DFT results

Compound  Space group  Theory  Average DOS within approximately ±0.4 eV of the Fermi level [states/eV per atom]
NiPtAg2Cu4  P4/mmm  PBEsol  0.419